Simulation summary

Q: What does ωB97M-V//ωB97X-D3(BJ) give for the gas-phase dissociation TeHEt → TeH + C2H5 (remark: not checked against measurements)?
A: The bond dissociation energy at 0 K is 2.10 eV.

Task: estimate the ωB97M-V//ωB97X-D3(BJ) result for the gas-phase dissociation InF3(thf) → InF3 + THF (thf: tetrahydrofuran) (remark: not checked against measurements).
Answer: bond dissociation energy at 0 K 1.34 eV

Q: What does r²SCAN-D4//ωB97X-D3(BJ) give for the gas-phase dissociation Ga(C5Me5)Me → GaMe + C5Me5 (remark: not checked against measurements)?
A: The bond dissociation energy at 0 K is 1.14 eV.

Q: What does r²SCAN-D4//ωB97X-D3(BJ) give for the removal of one hydrogen atom from an isolated ZrH3 molecule to leave ZrH2 (remark: not checked against measurements)?
A: The bond dissociation energy at 0 K is 2.97 eV.

Task: estimate the B2GP-PLYP-D3(BJ)//ωB97X-D3(BJ) result for the removal of one oxygen atom from an isolated CCl3O molecule to leave CCl3 (parent molecule: trichloromethoxy radical) (remark: not checked against measurements).
Answer: bond dissociation energy at 0 K 3.47 eV

Q: What does ωB97M-V//ωB97X-D3(BJ) give for the gas-phase dissociation NH2Cl → NH2 + Cl (remark: not checked against measurements)?
A: The bond dissociation energy at 0 K is 2.61 eV.

Q: What does PBE0-D3(BJ)//ωB97X-D3(BJ) give for the gas-phase dissociation Zr(vinyl)4 → Zr(vinyl)3 + C2H3 (remark: not checked against measurements)?
A: The bond dissociation energy at 0 K is 3.10 eV.

Task: estimate the ωB97M-V//ωB97X-D3(BJ) result for the removal of one hydrogen atom from an isolated GaH3(C2H4) molecule to leave GaH2(C2H4) (remark: not checked against measurements).
Answer: bond dissociation energy at 0 K 2.99 eV